Computed values

the gas-phase ligand exchange InF3 + SiCl(CH3)3 → InClF2 + SiF(CH3)3
functional: transition-state theory with Eckart tunneling on PBE0-D3(BJ)//ωB97X-D3(BJ)
remark: not checked against measurements; overstated, as the saddle lies below the reactants
log₁₀[k∞(100 °C)/(cm³ molec⁻¹ s⁻¹)]: -10.0
log₁₀[k∞(200 °C)/(cm³ molec⁻¹ s⁻¹)]: -10.8
log₁₀[k∞(300 °C)/(cm³ molec⁻¹ s⁻¹)]: -11.5
log₁₀[k∞(400 °C)/(cm³ molec⁻¹ s⁻¹)]: -11.9

freestanding (100)-oriented tetragonal Hf0.5Zr0.5O2 (P42/nmc) thin film with a thickness of 8 cation layers, indexed on a 3.6 × 3.6 × 5.2 Å cell, Hf and Zr in alternate planes, with 3 HCl taken up on each face per 37 Å² cell
functional: r²SCAN+rVV10
remark: not checked against measurements
cation layer 1–2 spacing (surface layer = 1, avg. of both sides): 1.587 Å
cation layer 2–3 spacing (surface layer = 1, avg. of both sides): 1.915 Å
cation layer 3–4 spacing (surface layer = 1, avg. of both sides): 1.753 Å
cation layer 4–5 spacing (surface layer = 1, avg. of both sides): 1.814 Å

HCOOH* on F-precovered Mo(321), 10.8 F nm⁻², 1.11 nm² cell
functional: rev-vdW-DF2
adsorbate net charge from Bader charge analysis: 0.05 e
adsorbate-induced work function change: -0.69 eV
highest harmonic vibrational frequency of the adsorbate: 3119 cm^-1

cubic InP (F-43m, no. 216), In(i) defect, net spin 0 μB at charge +3 and 1 μB at charge +2
functional: DFT-HSE06
mass-weighted atomic displacement between the relaxed +3 and +2 charge states: 1.41 amu^½ Å
max. atomic displacement, +3/+2: 0.06 Å

gaseous SbH2(NHMe), name: dihydrido(methylamido)antimony
functional: binary-encounter-Bethe (BEB) theory on G0W0 levels//ωB97X-D3(BJ)
remark: not checked against measurements
total electron-impact ionization cross section Q_ion(70 eV): 11.4 Å²
total electron-impact ionization cross section Q_ion(100 eV): 10.7 Å²
total electron-impact ionization cross section Q_ion(200 eV): 8.15 Å²
total electron-impact ionization cross section Q_ion(500 eV): 4.63 Å²
total electron-impact ionization cross section Q_ion(1000 eV): 2.76 Å²

Si(100)-(2×1) with a monolayer of hydrogen (one H on every dimerized Si), reaction Si-H* + Ti(OMe)4 → Si-Ti(OMe)3* + MeOH (ligand exchange on a hydrogen-ended surface), 1.18 nm² cell
functional: transition-state theory on HSE06-D3(BJ)//r²SCAN+rVV10
remark: not checked against measurements
log10 of the first-order rate constant in s⁻¹ for barrier crossing from the adsorbed state at 100 °C: -2.4
log10 of the first-order rate constant in s⁻¹ for barrier crossing from the adsorbed state at 200 °C: 0.7
log10 of the first-order rate constant in s⁻¹ for barrier crossing from the adsorbed state at 300 °C: 2.8
log10 of the first-order rate constant in s⁻¹ for barrier crossing from the adsorbed state at 400 °C: 4.3

substitutional Zn on an Si site near the amorphous SiO2/amorphous InGaZnO4 interface, 0.5 Å into the amorphous SiO2 from interface 2, at a site bonded to 4 O
functional: DFT-r2SCAN
remark: one site in one model; includes a wider rearrangement of the stack; involves a charge at which the stack's own anions bond to each other; not converged with the cell's size; the same calculation in HSE06 missed its lab check
(0/-1) charge transition level above the a-InGaZnO4 VBM: 0.12 eV

beta-Ga2O3 (C2/m), N on O's site next to a vacancy of O, on the O site with 4 Ga neighbours at a mean 2.01 Å and the O site with 4 Ga neighbours at a mean 2.01 Å, net spin 1 μB at charge +2 and 0 μB at charge +1, in a metastable form at charge +2
functional: HISS
remark: the host also self-traps holes; such values missed their lab check
Eem^vert (h⁺ capture, initial q = +1): 0.14 eV
vertical photoionization energy for hole emission from charge state +2: 3.48 eV

NiCl2(10-14), ligand transfer Cl* + Ga(CH3)3 → CH3* + GaCl(CH3)2, which hands CH3 to a top Ni atom (originally bonded to 5 Cl), 1.44 nm² cell
functional: r²SCAN+rVV10
remark: not checked against measurements
adsorption energy of the reactant in the initial state, negative when bound: -0.87 eV
energy of reaction from the isolated reactants to the adsorbed products, without desorption: 0.44 eV
ΔE (separated reactants → separated products, most stable surface structure found): 0.83 eV

monoclinic HfO2 (P21/c, no. 14), Nb(Hf)-Y(Hf) associate, charge 0, atom: Nb with 7 O at 1.89 to 2.25 Å, part of the defect
functional: PBEsol ΔSCF on r²SCAN geometries
remark: such values missed their lab check, which had only other elements
Nb 3d core-level binding energy shift relative to substitutional Nb on the Hf site in charge state +1: -0.28 eV

glassy In2O3, O atom (bonded to 4 In; 2.66 Å from the defect) at an O vacancy holding one H (charge +1; as H on metal; the missing O was bonded to 3 In; nearest metals In at 2.1 Å, In at 2.2 Å, In at 2.3 Å, In at 3.1 Å and In at 3.2 Å)
functional: DFT-r2SCAN
remark: not checked against measurements; a learned potential made the glass; without the cell's charged background, about 0.2 eV higher per unit of positive charge; with the core hole its sign may differ
initial-state O 1s core-level shift (CLS) from the mean O binding energy in the defect-free film: 0.10 eV
defect-induced initial-state shift in the O 1s binding energy of the same atom: -0.05 eV

amorphous indium gallium zinc oxide with an atomic ratio of In:Ga:Zn = 2:3:1, In atom (neighbours O at 2.07, 2.12, 2.15, 2.16 and 2.44 Å; H at 2.07 Å; nearest metal Zn at 3.00 Å; 2.07 Å from the defect) at an O vacancy with one H 2.3 Å away (charge 0; as H on metal; the missing O was bonded to 2 In and 1 Ga; the metals nearest to the vacant site are Ga at 1.7 Å, In at 1.8 Å, In at 2.5 Å, Ga at 2.9 Å and Zn at 3.1 Å)
functional: HSE06 on r²SCAN geometries
remark: a learned potential made the glass; this form is never the stable one in HSE06
spin-up minus spin-down s-electron count in the atomic PAW sphere: 0.013 electrons
α minus β p-electron population in the atom's PAW sphere: 0.018 electrons
d-projected spin population within the atomic PAW sphere: 0.010 electrons